rock-salt yttrium mononitride (Fm-3m), (001) plane strained biaxially by +0.5% by r2SCAN (remark: without LO-TO splitting) -> highest-frequency Γ mode without LO–TO splitting 216 cm⁻¹
CaCr<sub>2</sub>As<sub>2</sub> (P-3m1) by HSE06 (remark: not the ground state; without LO-TO splitting) -> highest-frequency Γ mode without LO–TO splitting 220 cm⁻¹
CdPtSn2O6 (Cmmm), -0.75% uniaxial strain along [001] by rVV10 -> electronic density of states near the Fermi level (within about 0.2 eV) 0.076 states/eV per atom
HfTi<sub>2</sub>NbN<sub>4</sub> (P3m1) by mBEEF -> formation energy per atom -1.6 eV atom⁻¹
lanthanum indate (LaInO<sub>3</sub>) (R-3c) by SCAN+rVV10 -> computed bandgap 3.6 eV
NaAgZnSnS4 (I-4) by HSE06 -> average volume per atom 24 A^3/atom
TiNbWAl<sub>9</sub> (Fmm2) by PBEsol -> bulk modulus B<sub>0</sub> 134 GPa
InGaSSe (Pm) by HSE06+D3 -> computed bandgap 1.8 eV
MoMn2Al (Fm-3m) by MACE-MPA-0 (machine-learned potential) -> average volume per atom 13 A^3/atom
ZrNi<sub>6</sub>Si<sub>4</sub> (P-6m2) by HSE06 -> computed bandgap 0.0 eV
RbScTe2 (R-3m) by PBEsol -> softest optical mode frequency at q = 0 (negative if unstable) 67.87 cm⁻¹
Pb<sub>2</sub>SnS<sub>3</sub> (Immm), (010) plane strained biaxially by +0.5% by HSE06 -> distance from lead to the furthest atom in its first coordination sphere 3.014 Å, out-of-plane strain normal to (010) -0.126 %